Simulation summary

r²SCAN-D4//ωB97X-D3(BJ) predicts that gaseous TiCl4(py) (name: tetrachloro(pyridine)titanium) (remark: not checked against measurements; an electronic state is unsure) has a vertical electron affinity (VEA) of 1.82 eV.